Q: What does PBEsol give for a neutral Ir vacancy (V(Ir)) (4-fold site) in Ca2RhIr3Sn4 in P-4m2, tetragonal (30-atom cell, from the pure elements)?
A: The defect formation energy is 0.59 eV.

Task: estimate the RS-DDH result for a neutral La-on-In antisite (site 1 of 2) in CsLaIn2Br6 in R3 (40-atom cell).
Answer: calculated maximum bandgap in the neighbourhood of the Fermi energy 2.956 eV and calculated HOMO-LUMO energy gap ΔE_HL 1.424 eV

Task: estimate the TM result for YbScBi4O8I2 in I4/mmm (remark: doubtful: it includes the strain energy of another functional's geometry).
Answer: formation energy per atom -1.89 eV atom⁻¹

Task: estimate the HISS+SOC result for Pt4Ag(100) in I4/m, tetragonal (9.4 Å film).
Answer: calculated bandgap 0.00 eV

Q: What does PBEsol give for TiW(110) in Cmme, orthorhombic (6.4 Å film)?
A: The electronic density of states near the Fermi level (within about 0.2 eV) is 1.550 states/eV per atom.

Task: estimate the PET-MAD-S 1.6+D3(BJ) (machine-learned potential) result for Ag substituting for Au in FrAu3Se2 in P-3m1 (1 in 18) (remark: doubtful: it relaxed to a cell whose proportions differ from the given one's by over 8%).
Answer: energy of substitution -0.04 eV

Task: estimate the HSE03 result for a Cd atom occupying a Pd lattice site (Cd(Pd)) in L12 VPd3 (1 in 24) (remark: not the ground state; doubtful).
Answer: net magnetic moment of the simulation cell (spin only) 15.36 Bohr magnetons

Q: What does r²SCAN give for AgCu2Al(100) in Pmmn, orthorhombic (4.3 Å film)?
A: The surface formation energy is 1.21 J/m².